- tin telluride SnTe<sub>3</sub> (space group P4/mmm), substitutional bismuth on the tin site, 1 out of 8: WC (remark: doubtful: it includes the strain energy of another functional's geometry) substitution energy E<sub>sub</sub> 0.36 eV